First-principles data

amorphous Ru70Ta30 with one Ru atom replaced by Mg, averaged over sites
functional: RPBE on r2SCAN geometries
remark: the same calculation in r2SCAN missed its lab check; a learned potential made the glass; only 1 site gave a value; sites were chosen for an easy hop of the host's atom
activation energy of the vacancy hop relative to Ru's own (barrier difference less binding): -0.79 eV

amorphous Ru50Zr50 with one Ru atom replaced by Si, averaged over sites
functional: RPBE on r2SCAN geometries
remark: the same calculation in r2SCAN missed its lab check; a learned potential made the glass; sites were chosen for an easy hop of the host's atom
activation energy of the vacancy hop relative to Ru's own (barrier difference less binding): 0.41 eV

substitutional vanadium on an ruthenium site in a-Ru46W28N26, averaged over sites
functional: RPBE on r2SCAN geometries
remark: not checked against measurements; a learned potential made the glass; other atoms move most in some hops; some hops don't start from their lowest state; some hops differ from the host atom's; only 2 sites gave a value; sites were chosen for an easy hop of the host's atom
activation energy of the vacancy hop relative to Ru's own (barrier difference less binding): -0.57 eV

amorphous Ru46W28N26 with one Ru atom replaced by Ti, averaged over sites
functional: RPBE on r2SCAN geometries
remark: not checked against measurements; a learned potential made the glass; other atoms move most in some hops; some hops don't start from their lowest state; some hops differ from the host atom's; only 2 sites gave a value; sites were chosen for an easy hop of the host's atom
activation energy of the vacancy hop relative to Ru's own (barrier difference less binding): -0.99 eV